Al2MgSe4 (space group I-4)
functional: PBEsol+SOC
remark: doubtful: it includes the strain energy of another functional's geometry
energy of formation: -0.95 eV per atom

Co2Sc3Mg (space group P4/mmm)
functional: HSE06
bulk modulus: 68 GPa

FeSc (space group Pm-3m)
functional: PBEsol
density of states within about 0.4 eV of the Fermi level: 1.426 states/eV per atom
spin polarisation near the Fermi level: -62.77 %
largest spin moment on one atom: 0.969 μB

SrCa2Se3 (space group P-3m1)
functional: LDA
lowest optical phonon at the zone centre (negative if imaginary): 90.93 cm⁻¹

Ir3Rb2CsS6 (space group Cm), +2% (001) biaxial strain
functional: optB86b-vdW
calculated smallest direct gap: 1.359 eV

Ti4CdZnO10 (space group Amm2)
functional: HSE06
highest zone-centre vibration of the computed cell: 1002 cm⁻¹
energy of mixing from ZnTi2O5 and CdTi2O5 in the Cmcm structure: 8.496 meV/atom

Cu3SbS4 (space group P-43m)
functional: WC
density of states within about 0.4 eV of the Fermi level: 0.384 states/eV per atom

SrSiP2 (space group I-42d)
functional: PBEsol
bulk modulus: 59 GPa

AlMoNbTa (space group P4mm)
functional: r2SCAN
resistivity from phonons at 300 K (in the basal plane): 24.26 μΩ cm
resistivity from phonons at 300 K (along c): 50.53 μΩ cm
electron-phonon coupling constant λ: 0.374
electrons' mean free path at 300 K: 5.471 nm

nitrogen dioxide (space group Im-3)
functional: LDA
calculated band gap: 2.82 eV

double perovskite barium lutetium tantalate
functional: HISS+SOC
calculated band gap: 5.82 eV

V3Al (space group Pm-3n), +0.75% uniaxial strain along [110]
functional: MACE-MPA-0 (machine-learned potential)
remark: doubtful: the cells may differ in a second way, such as a distortion that only some of them made, so their differences needn't come from the stated change; without LO-TO splitting
top optical phonon: 300 cm⁻¹

K3Br2ClF6 (space group C2/m)
functional: LDA
volume: 21.6 Å³ per atom

GaPtSc (space group P-62m)
functional: PET-MAD-S 1.6 (machine-learned potential)
energy of formation: -1.17 eV per atom

RhMn (space group Pm-3m), +2.4% (110) biaxial strain
functional: HSEsol
density of states within about 0.2 eV of the Fermi level: 0.592 states/eV per atom
spin polarisation near the Fermi level: 29.15 %
largest spin moment on one atom: 4.237 μB
energy relative to the unstrained cell: 9.585 meV/atom
mean in-plane stress, positive in tension: 4.896 GPa
observed: unstrained RhMn (tetragonal CuAu (L1_0) type, P4/mmm): ordered moment = 2.3 μB (for Mn, 77 K, neutron diffraction)

AlMo2 (space group Cmcm)
functional: r2SCAN
energy of formation: -0.14 eV per atom

GeSiS4 (space group I-4)
functional: PBEsol
mean electron mass: 0.80 electron masses

Cd4SeO3 (space group P-43m)
functional: r2SCAN
energy of formation: -0.99 eV per atom

Cd3BeSe2Te2 (space group Pmm2), with the lattice vectors of BeHg3Se2Te2
functional: PET-OMat-S+D3(BJ) (machine-learned potential)
remark: without LO-TO splitting
top optical phonon: 441 cm⁻¹

InCuNb4 (space group I422)
functional: r2SCAN
density: 8.534 g/cm³
mean distance to the nearest neighbour: 2.663 Å
lattice constant a: 6.413 Å
lattice constant c: 5.205 Å
mean distance from the In site to its 10 nearest neighbours: 2.738 Å

Hg2MgS3 (space group Immm)
functional: PET-OMAD-S (machine-learned potential)
volume: 19.5 Å³ per atom

CoRhAs2 (space group Pmn21)
functional: r2SCAN+rVV10
energy of formation: -0.33 eV per atom

MoWNbTa (space group F-43m)
functional: r2SCAN
density of states within about 0.2 eV of the Fermi level: 0.644 states/eV per atom
mean Fermi velocity: 7.339 10⁵ m/s
shear modulus (Hill average): 72.29 GPa
Young's modulus (Hill average): 197.2 GPa
elastic constant C11: 388.4 GPa
elastic constant C12: 168.9 GPa
observed: MoWNbTa (Im-3m): Young's modulus = 220 GPa (296 K, from compression stress-strain curve, compression test)

CdMgSSe (space group P4/mmm)
functional: HSE06
lowest optical phonon at the zone centre (negative if imaginary): 65.08 cm⁻¹

Sn2HfSe6 (space group P-3m1)
functional: r2SCAN+rVV10
calculated band gap: 0.82 eV

1T-niobium diselenide (space group P-3m1), P = 2 GPa
functional: BEEF-vdW
density of states within about 0.2 eV of the Fermi level: 0.594 states/eV per atom
mean Fermi velocity: 4.681 10⁵ m/s

Al2Na2S3Se (space group C2)
functional: r2SCAN
volume: 23.4 Å³ per atom

Sc6Ga2O (space group Fm-3m)
functional: r2SCAN
lattice constant a: 8.756 Å
density: 4.207 g/cm³
mean distance to the nearest neighbour: 2.384 Å

GaPtHfLi (space group F-43m)
functional: TASK
hole mass (harmonic mean over directions): 0.532 m_e

FeBaSeO6 (space group P312), with the lattice vectors of BaFeTeO6
functional: PBEsol+SOC
remark: doubtful
net moment: 0.22 μB per atom

LaCuSe2 (space group Pmma)
functional: MS0
energy of formation: -1.27 eV per atom

Zn2AgBa (space group R-3m)
functional: PET-OMAD-S (machine-learned potential)
shear modulus (Hill average): 13.50 GPa
Young's modulus (Hill average): 36.48 GPa
elastic constant C11: 85.47 GPa
elastic constant C12: 43.99 GPa
elastic constant C13: 16.80 GPa
elastic constant C33: 58.47 GPa